Computed values

| formula | symmetry | functional | G-modulus [GPa] | E [GPa] | lab value |
|---|---|---|---|---|---|
| Fe3NiSi4 | R3 | r²SCAN | 136 | 341 | - |
| Cr2GeC | Pmmn | r²SCAN | 69 | 174 | Cr2GeC (211 MAX phase, P63/mmc): shear modulus = 80 GPa; Cr2GeC (P63/mmc): Young's modulus = 245 GPa |
| orthorhombic Re6C2N | Cmcm | r²SCAN | 262 | 651 | - |
| orthorhombic Mg3PN | Pnma | r²SCAN | 76 | 180 | - |
| hexagonal ScBe3N3 | P63/mmc | r²SCAN | 176 | 414 | - |
| tetragonal In2CaO4 | P4122 | r²SCAN | 51 | 136 | - |
| Y4Pt2N | Fd-3m | PBEsol | 53 | 138 | - |
| Mn6SnO8 | Fm-3m | r²SCAN | 57 | 150 | - |
| orthorhombic NdTlO3 | Ibca | r²SCAN | 31 | 85 | - |
| Ba4C7 | P212121 | r2SCAN+rVV10 | 18 | 47 | - |
| tetragonal Tc5Si3 | I4/mcm | r²SCAN | 113 | 298 | - |
| rhombohedral Zr2Hf2CsN5 | R-3m | r2SCAN+rVV10 | 98 | 247 | - |